Computed values

Crystal  Space group  Case  Functional  Remark  Result
CoCp(CO)2 adsorbed on amorphous Al2O3 with 7.2 F per nm²  -  0.90 intact molecules per nm²  r2SCAN+rVV10  one small patch, and a learned potential made the glass; the surface is metastable, as it has a lower form; a bond of the surface opens  Bader charge on the adsorbate (net, positive for electron loss) 0.02 e; ΔE$_{vac}$ on adsorption -0.92 eV
gaseous RhBr(CO)2  -  name: bromodicarbonylrhodium  ωB97M-V//ωB97X-D3(BJ)  -  Rh 4d contribution to the orbital occupied by the extra electron at the optimized anion geometry 45 %; C 2p contribution to the orbital occupied by the extra electron at the optimized anion geometry 16 %; C 2s contribution to the orbital occupied by the extra electron at the optimized anion geometry 16 %; Br 4p contribution to the orbital occupied by the extra electron at the optimized anion geometry 9 %; O 2p contribution to the orbital occupied by the extra electron at the optimized anion geometry 7 %; contribution from outside the free atoms' occupied shells to the extra electron's orbital in the optimised anion 7 %
a-In–Ga–Zn–O with cation ratio In:Ga:Zn = 1:2:1  -  O atom (bonded to 2 In and 1 Ga; 2.76 Å from the defect) at an O vacancy holding two H (charge 0; as two H on metals; the missing O was bonded to 3 In; nearest metals In at 2.1 Å, In at 2.1 Å, In at 2.1 Å, Ga at 3.2 Å and Zn at 3.7 Å)  LAK on r2SCAN geometries  such values missed their lab check; a learned potential made the glass  ¹⁷O quadrupole coupling C_Q (eQV_zz/h) 4.44 MHz
gas-phase EI fragmentation Mn2(CO)10 + e⁻ → [Mn(CO)5]⁺ + Mn(CO)5 + 2e⁻  -  -  PBE0-D3(BJ)//ωB97X-D3(BJ)  the double hybrid and the other functionals disagree  0 K thermochemical threshold energy 9.20 eV
3C-SiC:Ga (F-43m, 1.56% of C sites, [Ga] = 7.6×10²⁰ cm⁻³)  -  neutral dopants arranged periodically, fixed undoped r2SCAN cell, without spin-orbit interaction  r2SCAN  not checked against measurements  change in energy on doping of the lowest minority-spin level arising from the splitting of the conduction band edge -0.060 eV; spectral weight, lowest split CBM level (minority spin) 32 %; energy of the second-lowest minority-spin CBM-derived level relative to the undoped CBM 0.059 eV; spectral weight of the second-lowest CBM-derived level (minority spin) 66 %
amorphous In-Ga-O with In:Ga = 1:1  -  O atom (neighbours Ga at 1.82 Å (which has 4 O), Ga at 1.90 Å (3 O), In at 2.14 Å (4 O); 2.92 Å from the defect) at an O vacancy (charge +1; the missing O was bonded to 3 Ga; nearest metals Ga at 1.9 Å, Ga at 2.1 Å, Ga at 2.3 Å, Ga at 3.3 Å and In at 3.4 Å)  r2SCAN  not checked against measurements; a learned potential made the glass; the structure isn't a minimum in HSE06; it may ionize in a larger cell; this form is never the stable one in HSE06  isotropic ¹⁷O hyperfine constant a$_{iso}$ -70.0 MHz; principal ¹⁷O hyperfine coupling constant of smallest magnitude -62.1 MHz; oxygen-17 principal hyperfine parameter A of intermediate magnitude -62.3 MHz; ¹⁷O hyperfine tensor eigenvalue of greatest magnitude -85.7 MHz
a-HfO$_{2}$ with Pt(111) top and bottom electrodes  -  Pt atom (bonded to 9 Pt at 2.67 to 2.92 Å and 1 Hf at 3.44 Å; in the electrode's outer plane) in a stack  LAK ΔSCF on r2SCAN geometries  atoms' shifts narrowly missed their lab check; one small model of the interface; the stack has a lower, rebuilt form  Pt 4f core-level shift relative to the mean binding energy inside the electrode -0.11 eV
clean (100) surface of TiN  -  MoOF4 adsorbed on a full inhibitor layer of butanethiol (bound by BuSH → C4H9S* + ½ H2; 5.6 per nm²), less one molecule per cell,, 1.78 nm² periodic slab model  optB88-vdW//r2SCAN+rVV10  not checked against measurements; it binds more strongly between the inhibitors; the adsorbed precursor is ionized, so this holds only at about one per cell; the reference layer relaxed to a lower form  adsorption energy of the intact molecule, negative when bound -0.88 eV
m-ZrO$_{2}$ ($\bar{1}$11) slab in vacuum (P21/c, 5 cation layers)  -  under -1.5% biaxial strain, clean surfaces  r2SCAN+rVV10  this method missed its lab check  cation interlayer relaxation Δd_1,2 vs. bulk (counted from the surface inward, top and bottom averaged) 0.5 %; cation interlayer relaxation Δd_2,3 vs. bulk (counted from the surface inward, top and bottom averaged) 0.2 %
diamond (C)  -  F interstitial, charge state q = 0, spin S = 1/2  PBEsol (partly with r2SCAN force constants) + T-matrix and Boltzmann transport  the same calculation in r2SCAN missed its lab check; leaves out scattering by the defect's spin or reorientation; from a small supercell, whose images affect the defect strongly; rough, as an atom is too loosely held to be harmonic  defect concentration for a 10% reduction in lattice thermal conductivity at 300 K 3.7e+18 cm⁻³; defect concentration for a 50% reduction in lattice thermal conductivity at 300 K 4.7e+19 cm⁻³
amorphous Ta$_{2}$O$_{5}$ surface bearing 4.7 OH groups per nm²  -  reaction C5H13O3Si* + H2 → C5H14O3Si + H* at a full inhibitor layer of trimethoxy(propyl)silane (bound by Si(nPr)(OMe)3 + H* → SiC5H13O2* + CH4O; 1.6 per nm²), 1.27 nm² periodic slab model  r2SCAN+rVV10  one patch of a glass that a learned potential made; the slab has a lower form  d$_{TS}$(H–O) of the bond formed in the reaction 1.11 Å; d$_{TS}$(H–Ta) of the bond formed in the reaction 1.94 Å; H-H distance at the transition state, for a bond that the reaction breaks 1.11 Å; O–Ta separation at the saddle point for the bond that breaks 2.27 Å; lower bound on the magnitude of the imaginary vibrational frequency at the transition state 583 1/cm; zero-point correction to the TS energy referenced to the separated reactants 0.11 eV
amorphous SiO2 with 4.1 OH per nm²  -  bis(ethylcyclopentadienyl)ruthenium adsorbed on a full inhibitor layer of 1,2,4-triazole (bound by triazole + OH* → C2H2N3* + H2O; 3.4 per nm²), 1.45 nm² cell  optB88-vdW//r2SCAN+rVV10  not checked against measurements; one patch of a glass that a learned potential made; the slab has a lower form  adsorption energy of the intact molecule, negative when bound -1.02 eV
the 180° domain wall on (11-20) in wurtzite CdSe  -  the armchair inversion boundary, at -3% biaxial strain across the polar axis  HSE06 on r2SCAN+rVV10 geometries  not checked against measurements; small changes of the gap are unreliable  calculated bandgap energy (of a single domain, on the supercell's k-mesh) 1.46 eV; calculated bandgap energy (with the walls, on the supercell's k-mesh) 1.51 eV; VBM energy measured from the VBM of a single domain 0.01 eV; ΔE$_{c}$ relative to a single domain 0.06 eV
dissociation of adsorbed cyclo[CH(SiCl)CHCHCHCH] into adsorbed Cp and adsorbed SiCl on Si-terminated C54-TiSi$_{2}$(111)  -  -  rev-vdW-DF2  -  silicon-carbon distance in the activated complex (bond being broken) 3.06 Å; modulus of the imaginary harmonic frequency of the transition structure on a rigid slab 46 1/cm; net charge on the adsorbate at the saddle point (Bader partitioning) -0.78 e; E$_{ZPE}$(TS) − E$_{ZPE}$(IS) -0.03 eV
reaction CN* → C* + N* on Mo/Si-terminated tetragonal MoSi2(110)  -  -  rev-vdW-DF2  -  carbon-nitrogen distance in the activated complex (bond being broken) 2.00 Å; modulus of the imaginary harmonic frequency of the transition structure on a rigid slab 447 1/cm; net charge on the adsorbate at the saddle point (Bader partitioning) -2.54 e; E$_{ZPE}$(TS) − E$_{ZPE}$(IS) -0.04 eV
Ta  Im$\bar{3}$m  unsupported Ø 1.73 nm nanowire with [111] axial orientation, made, 37-atom repeat unit, axial transport at 300 K  RPBE on rescaled r2SCAN geometries  not checked against measurements; functionals differ widely on its moments; its moments gain little, and may vanish with more k-points; the k-mesh may miscount a channel  conductance in the ballistic limit (Fermi energy shifted by -0.2 eV) 23.4 G₀; conductance in the ballistic limit (Fermi energy shifted by -0.1 eV) 25.7 G₀; conductance in the ballistic limit (Fermi energy shifted by +0.1 eV) 22.6 G₀; conductance in the ballistic limit (Fermi energy shifted by +0.2 eV) 21.5 G₀
cleavage of the CF$_{3}$N–O bond in gas-phase CF$_{3}$NO  -  parent molecule: trifluoronitrosomethane  PBE0-D3(BJ)//ωB97X-D3(BJ)  not checked against measurements  bond cleavage energy at 0 K 4.86 eV
polar orthorhombic (Pca21) Hf0.5Zr0.5O2 with Al on 6.25% of the cation sites, Ge on 3.12% of the cation sites and compensating vacancies on 1.56% of the O sites  -  stress-free, one quasi-random Zr15Hf14Al2GeO63 cell, single domain, axis 1 the long one and 3 along the polarization as counted from fluorite  LDA  not checked against measurements  effective d33,f of a film clamped by its substrate, along c -3.44 pm/V
low-density amorphous structure of InGaZnO$_{4}$ at 4.75 grams per cubic centimetre  -  Zn atom (bonded to 4 O at 1.92 to 2.10 Å), sample 1, generated by quenching, no defect introduced  HSE06 on r2SCAN geometries  such values missed their lab check; a learned potential made the glass  electric quadrupole interaction constant C_Q(⁶⁷Zn) 23.4 MHz
GeCl$_{3}$⁺ + NCO⁻ channel in the electron-impact ion-pair dissociation of gas-phase GeCl$_{3}$(NCO)  -  -  ωB97M-V//ωB97X-D3(BJ)  not checked against measurements  0 K thermochemical threshold energy 8.85 eV
CH3C(C)C(CH2)CH3 adsorbed on Ru(10-15)  -  -  rev-vdW-DF2  -  Bader charge on the adsorbate (net) -0.72 e; Δφ on adsorption at 1.35 nm² per adsorbate -0.60 eV; ω$_{max}$ of the adsorbate (harmonic) 3065 1/cm
OH/H-terminated Ge(100)-(2×1) (one of each per dimer, all OH on the same side of the dimer row)  -  gain peak (mostly the umbrella of CH3 bonded to C) in the infrared difference spectrum (after less before, reacting groups only, field normal to the surface, 20 cm-1 line width) of the step O-H* + Hf(NEtMe)4 → O-Hf(NEtMe)3* + HNEtMe, slab model with a cell area of 1.3 nm²  r2SCAN+rVV10  not checked against measurements; this method's intensities are noisy on Si and Ge, and weak ones by twofold or more; the product may have lower forms  per-cell gain in infrared absorption intensity, given as that of one equally tall line 5.9 km/mol
the reaction O2* → 2 O* on Ir(111) precovered with 1.2 (MeCp) per nm²  -  1.61 nm² cell  harmonic transition-state theory on RPBE//rev-vdW-DF2  any barrier to entering the layer is left out  log10 of the reactive sticking probability at 300 °C, assuming no blocking by the layer 0.0
a-In–Ga–Zn–O with cation ratio In:Ga:Zn = 2:2:1  -  O atom (of a hydroxyl; neighbours Zn at 1.99 Å (which has 4 O), In at 2.17 Å (5 O), In at 2.59 Å (6 O); H at 1.010 Å; 1.01 Å from the defect) at interstitial H (charge +1; as a hydroxyl; nearest metals Zn at 2.4 Å, In at 2.6 Å, In at 2.7 Å, Zn at 2.8 Å and Ga at 2.9 Å)  r2SCAN  such values missed their lab check; a learned potential made the glass  ¹⁷O quadrupole coupling C_Q (eQV_zz/h) -3.34 MHz; quadrupole asymmetry parameter η 0.42
1T-TiS$_{2}$ monolayer, free-standing, with adjacent upper-face and lower-face S vacancies at minimum separation and one Sb atom  -  -  HSE06+rVV10 on r2SCAN+rVV10 geometries  the same calculation in r2SCAN+rVV10 missed its lab check; includes a lasting relaxation of the sheet; the empty opening is metastable  E$_{ads}$ at the most favorable site, referenced to the isolated atom, positive for binding 2.61 eV; energy of the transition state for crossing the sheet, with the free atom as zero -1.51 eV; ΔE at the most stable site, relative to an adatom on the defect-free sheet -1.33 eV; energy relative to an adatom on the pristine sheet at the transition state for passing through -0.24 eV
LaRuSi  P4/nmm  r2SCAN structure  r2SCAN+SOC + Boltzmann transport with a constant relaxation time  the same calculation in r2SCAN missed its lab check on Hall coefficients for a constant mean free path; a component's sign depends on the scattering that is assumed  initial slope dρ_H/dB of the ordinary Hall resistivity for B ∥ a at 295 K (negative if electron-like) -1.43 ×10⁻¹⁰ m³/C; 295 K low-field ordinary Hall coefficient (B along c, electrons negative, holes positive) 2.00 ×10⁻¹⁰ m³/C; 295 K ordinary Hall coeff. (low field, avg. over directions, − for electrons, + for holes) -0.286 ×10⁻¹⁰ m³/C
Si(100)-2×1:H, with a single H on every dimer atom  -  reaction Si-H* + SiCl4 → Si-SiCl3* + HCl, A = 1.18 nm², P = 10 Pa  transition-state theory on rev-vdW-DF2//r2SCAN+rVV10  this method missed its lab check on sticking probabilities; an upper limit; other bonds change too; with estimated vibrations  log k (base 10, k in s⁻¹) for the surface reaction from the adsorbed state at 250 °C -5.1
NiAl  Pm$\bar{3}$m  solute Cu atoms, element-rich limits at μ$_{i}$ = μ$_{i}$(pure element) or where a vacancy formation energy reaches zero, other compounds neglected  r2SCAN  this method missed its lab check; this route is in doubt  equilibrium activation energy for diffusion by the Ni vacancy mechanism, relative to its most stable site (Ni-rich limit) 4.76 eV; activation energy for Ni-vacancy-mediated diffusion at equilibrium under Al-rich conditions, referenced to the most stable site 2.82 eV
the rock-salt ZrN(001) / fcc Ir(111) junction  -  listed from the bottom up, matched at 3:5 surface cells, strained by up to 1.3%, each crystal's close-packed rows turned from the last one's by 14°  RPBE  the same calculation in r2SCAN missed its lab check; an idealized interface  work of adhesion of Ir on ZrN 2.25 J/m²
rock-salt NbC  Fm$\bar{3}$m  J ∥ [1$\bar{1}$0] on (110), single crystal, Fuchs-Sondheimer-type diffuse surfaces with p = 0  r2SCAN + a Boltzmann size-effect model  not checked against measurements; its bulk resistivity comes from a calculation that missed its lab check  line resistivity at 295 K (5 nm CD, aspect ratio 1) 38.2 μΩ cm; line resistivity at 295 K (10 nm CD, aspect ratio 1) 30.9 μΩ cm; line resistivity at 295 K (20 nm CD, aspect ratio 1) 27.6 μΩ cm
Ca(OH)$_{2}$⁻(g) → Ca(OH)(g) + OH⁻(g)  -  -  ωB97M-V//ωB97X-D3(BJ)  not checked against measurements  0 K dissociation energy 3.18 eV
gaseous ZnEt(iPr)⁻  -  doublet, anion of: ethyl(isopropyl)zinc  ωB97X-D3(BJ)  more diffuse functions might bind the anion more; the ion is at best metastable  zero-point energy correction 4.218 eV